{"formula": "partially F-substituted Si(111):Cl (one Cl per top Si atom, 2.6 Cl nm⁻² exchanged for F)", "case": "periodic surface cell, 1.15 nm² in area", "xc": "r2SCAN+rVV10", "remark": "this method missed its lab check on level shifts", "ΔE_vac vs. the unmodified surface (referenced to the potential deep in the slab) [eV]": 0.21}
{"formula": "AlN(10-10), with one NH2 on each top Al and one H on each top N, after adsorbing 6.5 HCl per nm²", "case": "0.93 nm² cell", "xc": "HSE06//r2SCAN+rVV10", "ΔE_vac vs. the unmodified surface (referenced to the potential deep in the slab) [eV]": 0.64}
{"formula": "bromine-modified In₂O₃(111) (bixbyite, bare starting surface, 0.6 substitutions/nm², each replacing one O with 2 Br)", "case": "periodic surface cell, 1.78 nm² in area", "xc": "RPBE//r2SCAN+rVV10", "ΔE_vac vs. the unmodified surface (referenced to the potential deep in the slab) [eV]": 0.23}
{"formula": "a-HfO₂ surface after ligand exchange of 0.8 OH/nm² by Br, starting from 6.7 OH/nm²", "case": "periodic surface cell, 1.20 nm² in area", "xc": "rev-vdW-DF2//r2SCAN+rVV10", "remark": "one patch of a glass that a learned potential made", "ΔE_vac vs. the unmodified surface (referenced to the potential deep in the slab) [eV]": 0.71}
{"formula": "β-Si₃N₄(0001) surface bearing 6.0 NH₂ and 6.0 NH per nm², with 4.0 HF per nm² adsorbed", "case": "periodic surface cell, 1.50 nm² in area", "xc": "HSE06//r2SCAN+rVV10", "ΔE_vac vs. the unmodified surface (referenced to the potential deep in the slab) [eV]": 0.73}
{"formula": "hydroxylated β-Ga2O3(010), with 5.8 terminal OH and 5.8 bridging OH per nm², after adsorbing 1.5 HF per nm²", "case": "1.37 nm² cell", "xc": "r2SCAN+rVV10", "ΔE_vac vs. the unmodified surface (referenced to the potential deep in the slab) [eV]": 0.28}
{"formula": "hydroxylated α-quartz SiO₂(0001) with 9.7 geminal silanols per nm², after adsorption of 5.6 HF per nm²", "case": "periodic surface cell, 1.44 nm² in area", "xc": "RPBE//r2SCAN+rVV10", "ΔE_vac vs. the unmodified surface (referenced to the potential deep in the slab) [eV]": -0.09}
{"formula": "initially clean (101̄0) facet of wurtzite-phase ZnO with HCl adsorbed to an areal density of 0.7 × 10¹⁴ cm⁻²", "case": "periodic surface cell, 1.34 nm² in area", "xc": "RPBE//r2SCAN+rVV10", "ΔE_vac vs. the unmodified surface (referenced to the potential deep in the slab) [eV]": 0.13}
{"formula": "anatase TiO₂(101) with 3.4 HBr per nm² adsorbed on the clean surface", "case": "periodic surface cell, 1.16 nm² in area", "xc": "HSE06//r2SCAN+rVV10", "ΔE_vac vs. the unmodified surface (referenced to the potential deep in the slab) [eV]": 0.82}
{"formula": "initially pristine α-Al₂O₃(0001) with HBr adsorbed at 5.1 nm⁻²", "case": "periodic surface cell, 1.37 nm² in area", "xc": "r2SCAN+rVV10", "ΔE_vac vs. the unmodified surface (referenced to the potential deep in the slab) [eV]": 2.33}
{"formula": "rearranged surface-fluorinated m-ZrO₂(1̄11) slab bearing F, with HF adsorbed at an areal density of 6.0 nm⁻²", "case": "periodic surface cell, 1.33 nm² in area", "xc": "RPBE//r2SCAN+rVV10", "remark": "a rebuilt layer, which a real surface needn't reach", "ΔE_vac vs. the unmodified surface (referenced to the potential deep in the slab) [eV]": -0.29}